- HfMoPt4Si6 (Pm): PBEsol density of states within about 0.4 eV of the Fermi level 0.275 states/eV per atom
- tetragonal LaN2Sm (P4/mmm): MACE-MPA-0 (machine-learned potential) shear modulus (Hill average) 81.93 GPa, Young's modulus (Hill average) 204.9 GPa, energy of mixing from SmN and LaN in the Fm-3m structure 31.08 meV/atom, Poisson's ratio (Hill average) 0.250, longitudinal speed of sound in a polycrystal 5.719 km/s, transverse speed of sound in a polycrystal 3.301 km/s
- Cu3Zn (C2/m), neutral Cu vacancy (site 2 of 3), 32-atom cell: r2SCAN mean outward shift of the defect site's first shell of neighbours -0.026 Å, largest shift of a host atom 0.064 Å
- NbNiSi (Pnma), (001) surface, 10.5 Å film: vdW-DF-cx work function 3.98 eV
- orthorhombic Ge4IrPt3Sr2 (C222), Sr-site Ba (Ba_Sr), 1 in 6: rMS-RPBEl density of states within about 0.4 eV of the Fermi level 0.467 states/eV per atom
- monoclinic NiS4V2 (C2/m), (010)-oriented surface, 6.3 Å film: r2SCAN surface energy 0.67 J/m2
- TiPo (P63/mmc), (10-10) surface, 6.5 Å film: LDA density of states within about 0.2 eV of the Fermi level 1.183 states/eV per atom
- monoclinic Al5GeIn6P10Sb2 (Cm), close pair: PBEsol (remark: doubtful: the reference from which the result counts may be unsound) interaction energy of the pair (negative for attraction) 0.136 eV
- cubic diamond (C), Cl on a lattice site (Cl_C), 1 in 54: r2SCAN substitution energy 15.58 eV
- rhombohedral CrRu2Sn (R-3m), Cr-site vanadium, 1 in 8: optB88-vdW spin polarisation near the Fermi level 10.54 %, net spin moment of the cell 2.287 μB, largest spin moment on one atom 2.572 μB
- rhombohedral Al2CuTi (R-3m): HISS density of states within about 0.2 eV of the Fermi level 0.581 states/eV per atom
- hexagonal IrRh2Sc3Sn3 (P-62m): PET-OMAD-S (machine-learned potential) shear modulus (Hill average) 46.07 GPa, Young's modulus (Hill average) 123.2 GPa, elastic constant C11 205.9 GPa, elastic constant C12 110.6 GPa, elastic constant C13 108.6 GPa, elastic constant C33 122.3 GPa
- SrPdP (P213), (001) surface, 6.4 Å film: HSE06 work function 3.81 eV
- Lu2Cu2SrPbSe6 (Amm2): PBEsol volume 22.7 Å³/atom
- Ca2MnAlO5 (Cm): vdW-DF-cx density of states within about 0.4 eV of the Fermi level 0.087 states/eV per atom, spin polarisation near the Fermi level 81.61 %, largest spin moment on one atom 3.491 μB
- monoclinic Al2In3NP4 (Cm): r2SCAN calculated widest gap near the Fermi level 0.466 eV, calculated gap between filled and empty levels 0.466 eV
- orthorhombic La3Pd (Pnma), (100)-oriented surface, 10.8 Å film: HSE06 (remark: doubtful: it includes the strain energy of another functional's geometry) surface energy 0.86 J/m2
- triclinic Bi2Br7Rb (P-1): r2SCAN (remark: doubtful: it includes the strain energy of another functional's geometry) energy of formation -1.21 eV/atom
- rhombohedral Ag3CuIn4Te8 (R3m): r2SCAN density 5.847 g/cm³, mean distance to the nearest neighbour 2.719 Å, lattice constant a 9.125 Å, lattice constant c 22.06 Å, mean distance from Cu to its 4 nearest neighbours 2.605 Å, mean distance from Ag to its 4 nearest neighbours 2.776 Å
- CdSnPSb (P1): r2SCAN lattice constant a 6.256 Å, lattice constant b 6.256 Å, lattice constant c 7.467 Å
- tetragonal Ir4Mg (I4/m), (110)-oriented surface, 8.6 Å film: PBEsol calculated band gap 0.00 eV
- rhombohedral MgO4V2 (R3m), Mg-site Au (Au_Mg) (4-fold site), 1 in 4: r2SCAN substitution energy 6.43 eV
- tetragonal Ga6Sr (P4/mmm), neutral native Sr interstitial (Sr_i), 28-atom cell: HSEsol density of states within about 0.4 eV of the Fermi level 0.232 states/eV per atom
- SrGeP2O8 (C2/c), Sb substituting for P, 1 in 8: DD-RSH-CAM calculated widest gap near the Fermi level 8.165 eV, calculated gap between filled and empty levels 8.165 eV